According to PBEsol (partly with r2SCAN force constants) + T-matrix and Boltzmann transport, titanium on the indium site (TiIn) in ZnInGaO<sub>4</sub> in R3m (ordered model, charge +1, no free-carrier scattering, averaged over directions) (remark: the same calculation in r2SCAN missed its lab check on dopants that give free carriers; the defect's scattering is probably a little low; the change in the bonds probably reaches beyond the atoms calculated; the real, disordered material conducts heat much less well) has a defect concentration for a 10% reduction in lattice thermal conductivity at 300 K of 8.9e+19 cm^-3. At the PBE0-D3(BJ)//ωB97X-D3(BJ) level, the gas-phase dissociation Sn(OEt) → Sn + OEt (remark: not checked against measurements; an atom's spin-orbit lowering may be too small; a structure keeps a stray imaginary mode) shows a bond dissociation energy at 0 K of 2.99 eV. At the DFT-PBEsol level, the band of the Si-H stretch of SiH bonded to Si (one mode per cell) at the reacting site after the step SiH3* → SiH* + H2(g) (at two bonded surface atoms (Si-SiH3 and Si-H)) on otherwise H-saturated Si(110) surface (1.3 nm² cell) (remark: the product may have lower forms) shows a d<sub>avg</sub> of the bonds involved in the stretching mode of 1.543 Å. According to r2SCAN+rVV10, a polar o-phase (Pca21) ZrO<sub>2</sub> (101) film with 8 layers of metal ions and vacuum on both sides (polar axis c, with 1 × (O replaced by 2 Cl) on each face per 37 Å² cell, faces named by its polarization as cut) (remark: not checked against measurements; the film left that phase as it relaxed, and what it became depends on the search) has a mean bond length of Cl bound to 1 cation (at the polarization's positive face) of 2.38 Å, a mean Bader charge of Cl bound to 1 cation (at the polarization's positive face) of -0.64 e, a ⟨M–Cl⟩ bond length of 2-coordinated Cl at the positive polar (P⁺) termination of 2.71 Å, a mean QTAIM charge of Cl with 2 nearest-neighbour cations at the polarisation's positive face of -0.70 e, a ⟨M–O⟩ bond length of 3-coordinated O at the positive polar (P⁺) termination of 2.10 Å and a mean QTAIM charge of O with 3 nearest-neighbour cations at the polarisation's positive face of -1.30 e. At the r2SCAN + Boltzmann transport with a constant relaxation time level, LaAg<sub>2</sub>Si<sub>2</sub> in I4/mmm (r2SCAN structure) (remark: this method missed its lab check on Hall coefficients for a constant mean free path) shows an ordinary Hall effect (OHE) coefficient in a weak a-axis magnetic field at 295 K (negative for electrons) of 2.16 ×10⁻¹⁰ m³/C, an ordinary Hall resistivity per unit field ρ<sub>H</sub>/B at 295 K for weak B along c (negative for electron-like conduction) of -0.043 ×10⁻¹⁰ m³/C and a direction-averaged ordinary low-field Hall coefficient R<sub>H</sub> at 295 K (negative for electrons) of 1.43 ×10⁻¹⁰ m³/C. According to DFT-PBEsol, Ca/Si co-substituted AlN in the layered hexagonal phase, kept flat, with cation-site fractions of 8.33% and 8.33%, respectively (clamped to the wurtzite phase's (0001) plane at 0% biaxial strain, one quasi-random Al40Ca4Si4N48 cell) (remark: not checked against measurements) has a ΔE relative to the wurtzite film of 419.6 meV per formula unit. According to PBE0-D3(BJ), the gas-phase reaction TiPh(NMe2)3 → Ti(NMe2)3 + Ph has an initial-state Ti-C bond length for the ligand that is lost of 2.120 Å, a Wiberg-Mayer bond order to the leaving group (total) of 0.72, a relaxed force constant (1/compliance constant) of the scissile bond of 182 N/m, a QTAIM charge of the leaving ligand in the reactant of -0.58 e and an electronic dissociation energy to unrelaxed fragments of 358 kJ/mol. At the ωB97M-V/SMD//B3LYP-D4 level, Si–C bond cleavage in the SiC or SiCO cluster model Si(OH)<sub>3</sub>-CH(SiH<sub>3</sub>)<sub>2</sub> by HF in aqueous solution (3 further explicit waters, etchant at 1 mol/L, associative path) (remark: this method missed its lab check) shows an activation free energy at 25 °C (largest rise from the reactants or any earlier minimum) of 134.8 kJ/mol, a log10 of the reaction rate per bond in 1/s from the Eyring equation at 25 °C with 1 M etchant of -10.8 and a per-bond log_10(k<sub>TST</sub>/L mol⁻¹ s⁻¹) at 25 °C in the dilute limit of -10.8. According to RPBE on rescaled rev-vdW-DF2 geometries, Br_Al in Al<sub>3</sub>Ti(110) (Al-terminated, top-plane site) (Br relaxes off the site) (remark: the same calculation in rev-vdW-DF2 missed its lab check on pure metals) has an energy to replace one aluminum atom with bromine, referred to gaseous HBr less half a molecule of H<sub>2</sub> and to solid aluminum of -0.23 eV and a seg. energy (ref. like site at depth 5.4 Å, negative favors this site) of -2.83 eV. According to RPBE//rev-vdW-DF2, SiH<sub>2</sub>Cl* → SiHCl* + H* on the Sc/Si-terminated ScSi(010) surface (lattice constants c < a < b) (remark: no saddle, as the path falls straight to the products) has a top of the proposed energy profile, referenced to the adsorbed reactant of 0.29 eV. According to rev-vdW-DF2, *MoO<sub>2</sub>I → *MoO<sub>2</sub> + *I on t-MoSi<sub>2</sub>(112) (tetragonal phase, Si-terminated) (remark: this method puts whole depositions too far uphill; the surface itself rearranges) has a surface reaction energy ΔE, each adsorbate in its own cell of -0.09 eV. At the DFT-r2SCAN level, a missing palladium atom (VPd) in Pd<sub>2</sub>Al<sub>3</sub> in P-3m1 shows a defect relaxation volume (180-site supercell) of -5.1 Å3 and a vacancy-to-nearest-Al distance of 2.47 Å.